[DFT-LDA] PdCoFe2 in Pmmm, #47: net spin moment = 1.8 Bohr magnetons per atom
[GGA-PBEsol] corundum V2O3, +1.5% biaxial strain in the (0001) plane, other dimensions held: net spin moment = 0.4 Bohr magnetons per atom
[rev-vdW-DF2] HfZr2VS8 in P3m1: net spin moment = 0.1 Bohr magnetons per atom
[r²SCAN] PtCo4Fe5 in P4/mmm, #123: net spin moment = 2.2 Bohr magnetons per atom
[DFT-LDA] Bi2MnS4, sheet: net spin moment = 0.7 Bohr magnetons per atom
[DFT-LDA] NiCoPCl in P3m1, #156: net spin moment = 0.5 Bohr magnetons per atom
[SCAN] VBiMg2N4 in I-4m2, #119: net spin moment = 0.2 Bohr magnetons per atom
[PBE+U] TlV3O7 in P2_1/m, #11: net spin moment = 0.2 Bohr magnetons per atom
[r²SCAN] lacunar spinel AlMo4S8 in F-43m, #216, at 4.5 GPa: net spin moment = 0.1 Bohr magnetons per atom
[PBEsol+U] Cu2CdSnO4 in P-3m1: net spin moment = 0.1 Bohr magnetons per atom
[GGA-PBEsol] NbRuBa2O6 in P4/mmm, #123, at 1.5 GPa: net spin moment = 0.0 Bohr magnetons per atom
[GGA-PBE] PtCoFe6 in P4/mmm, #123, +3% biaxial strain in the (001) plane: net spin moment = 2.3 Bohr magnetons per atom